According to r²SCAN, the Mo(110)/OsAl(110) interface (bcc Mo, CsCl-type OsAl) (listed bottom to top, 4:2 surface-cell match, strain ≤ 2.6%, close-packed rows parallel) (remark: an idealized interface) has an interlayer spacing between the lower Mo and the upper OsAl of 2.20 angstrom, a shortest Mo-Al distance between the lower Mo and the upper OsAl of 2.77 angstrom and a shortest Mo-Os distance between the lower Mo and the upper OsAl of 2.60 angstrom.
According to r²SCAN, the MnP-type PtSi(010) / 4 atomic planes of hcp Ru(0001) / MnP-type PtSi(010) junction (bottom-to-top order, 3:16:3 commensurate interface supercell (surface cells per layer), max. strain 3.1%, layer-to-layer twist of close-packed rows 8°, then 8°) (remark: an idealized interface; a lower structure may exist) has an interlayer spacing (between the lower PtSi and the Ru) of 2.16 Å, a minimum interatomic distance d_min(Si–Ru) from the lower PtSi slab to the Ru layer of 2.36 angstrom and a minimum interatomic distance d_min(Pt–Ru) from the lower PtSi slab to the Ru layer of 2.63 angstrom.
At the r²SCAN level, the hcp Ru(0001) / 15 atomic planes of Ta-terminated rock-salt TaN(111) / hcp Ru(0001) junction (listed from the bottom up, matched at 4:3:4 surface cells, strained by up to 0.3%, each crystal's close-packed rows turned from the last one's by 30° then 30°) (remark: an idealized interface; a lower structure may exist) shows a d_int (TaN to upper Ru) of 2.21 angstrom, a shortest N-Ru distance across the top TaN/Ru interface of 3.62 angstrom and a shortest Ta-Ru distance across the top TaN/Ru interface of 2.45 angstrom.
According to r²SCAN, the fcc Ir(111) / 1 atomic plane of hcp Ti(0001) / fcc Ir(111) junction (layers given from bottom to top, coincidence supercell of 16:13:16 surface cells, strain ≤ 1.8%, close-packed directions rotated by 14° then 14° from one crystal to the next, leads in twin orientation) (remark: an idealized interface; a layer is distorted or partly rebuilt) has an interfacial separation between Ti and the overlying Ir of 2.12 angstrom and a shortest interatomic distance between the Ti layer and the Ir above it of 2.42 angstrom.
At the r²SCAN level, the hcp Ru(0001) / C49 HfSi2(001) junction (stacking from bottom to top, 17:4 coincidence cell, strain ≤ 1.8%, close-packed rows rotated by 11° from one crystal to the next) (remark: an idealized interface) shows an interlayer spacing between the lower Ru and the upper HfSi2 of 2.06 angstrom, a shortest Ru-Si distance between the lower Ru and the upper HfSi2 of 2.31 angstrom and a shortest Ru-Hf distance between the lower Ru and the upper HfSi2 of 2.50 angstrom.
According to r²SCAN, an hcp Ti(0001) interlayer of 2 atomic planes between fcc Cu(111) leads (layers given from bottom to top, coincidence supercell of 4:3:4 surface cells, strain ≤ 0.4%, close-packed directions rotated by 30° then 30° from one crystal to the next, leads in twin orientation) (remark: an idealized interface; a lower structure may exist) has an interlayer separation d (lower Cu/Ti) of 2.27 angstrom and a d_min(Cu–Ti) between the lower Cu and the Ti of 2.49 angstrom.
According to r²SCAN, the fcc Cu(111)/MnP-type PtSi(010) interface (stacking from bottom to top, 24:4 coincidence cell, strain ≤ 1.2%, close-packed rows rotated by 8° from one crystal to the next) (remark: an idealized interface) has an interlayer spacing between the lower Cu and the upper PtSi of 2.14 angstrom, a shortest Cu-Si distance between the lower Cu and the upper PtSi of 2.25 angstrom and a shortest Cu-Pt distance between the lower Cu and the upper PtSi of 2.50 angstrom.
At the r²SCAN level, the Mo/TiN/Mo trilayer of bcc Mo(110) and N-terminated rock-salt TiN(111), 11 atomic planes thick (lowest layer listed first, matched at 10:9:10 surface cells, strain within 0.9%, close-packed rows parallel) (remark: an idealized interface) shows an interfacial interlayer distance at the lower Mo/TiN interface of 1.24 angstrom, a minimum Mo-N distance at the interface between the lower Mo and the TiN of 2.07 angstrom and a minimum Mo-Ti distance at the interface between the lower Mo and the TiN of 2.91 angstrom.